Calculated properties

## non-crystalline In–Ga–Zn oxide with [In]:[Ga]:[Zn] = 4:1:1, O atom (bonded to 2 In and 2 Ga; 3.16 Å from the defect) at an O vacancy (charge +2; the missing O was bonded to 2 In and 2 Ga; nearest metals Ga at 2.2 Å, In at 2.3 Å, In at 2.5 Å, Ga at 2.8 Å and Zn at 3.3 Å)
r2SCAN results
remark: such values missed their lab check; a learned potential made the glass; includes a lasting rearrangement of the glass
¹⁷O NMR quadrupolar coupling parameter C_Q: -1.82 MHz
asymmetry parameter η of the electric field gradient tensor: 0.59

## Al-terminated θ-CuAl2(110) / 2 atomic planes of rock-salt TiN(001) / Al-terminated θ-CuAl2(110) junction, stack listed bottom to top, 5:12:5 surface unit cells, maximum strain 2.8%, twist between close-packed rows of successive crystals 16° then 16°
RPBE results
remark: the same calculation in r2SCAN missed its lab check; an idealized interface
W_adh of the upper CuAl2 on TiN: 0.68 J/m²

## unsupported (-111) nanosheet comprising 3 cationic layers of m-ZrO2 (P21/c), nothing adsorbed on either face
one-shot HSE06 on r²SCAN+rVV10 orbitals and geometries results
remark: this method missed its lab check; the k-mesh can miss a band edge
IE from the bulk valence band edge (two-face mean): 7.88 eV

## GaAs, Cr substituting for Ga (CrGa), net magnetization 3 μB (q = 0), 4 μB (q = -1)
DD-r²SCAN results
ΔQ (0/-1): 2.35 amu^½ Å
largest atom displacement on changing charge state, 0/-1: 0.11 angstrom

## alpha-cristobalite SiO2 (101) surface, single silanol coverage 4.9 /nm², reaction O-Hf(OMe)3* + H2O + H2O → O-Hf(OH)(OMe)2* + MeOH + H2O (co-reactant's ligand exchange; following O-H* + Hf(OMe)4 → O-Hf(OMe)3* + MeOH; the grafted Hf is bonded to one O and one OH of the surface), A = 1.63 nm² per surface cell
r²SCAN+rVV10 results
lower-bound estimate of the transition structure's imaginary frequency: 714 cm-1

## decomposition of chemisorbed or physisorbed CHNH to surface-bound CNH and H on Ni/Si-terminated NiSi(111)
harmonic transition-state theory on optB88-vdW//rev-vdW-DF2 results
remark: the same calculation in rev-vdW-DF2 missed its lab check on barriers
base-10 logarithm of the forward reaction rate constant in s⁻¹ at 200 °C: -2.2
base-10 logarithm of the forward reaction rate constant in s⁻¹ at 300 °C: 0.6
base-10 logarithm of the forward reaction rate constant in s⁻¹ at 400 °C: 2.6
log10 of the reverse rate constant in s⁻¹ at 300 °C, per site at unit coverages: 2.6

## bare Cu(111) slab, inhibitor layer of butylamine (bound by BuNH2 → C4H10N* + ½ H2), A = 1.48 nm² per cell
optB88-vdW//r²SCAN+rVV10 results
remark: r2SCAN+rVV10 missed its lab check on layers' densities and losses; the full layer is unfavourable at 200 °C and 100 Pa
differential adsorption reaction energy per molecule, 5.4 → 6.1 molecules/nm² (negative = exothermic): -0.22 eV
differential adsorption reaction energy per molecule, 6.1 → 6.7 molecules/nm² (negative = exothermic): 2.57 eV

## gas-phase dissociation As(NMe2)3⁺ → As(NMe2)2⁺ + NMe2
ωB97M-V//ωB97X-D3(BJ) results
remark: not checked against measurements
energy of dissociation at 0 K: 1.02 eV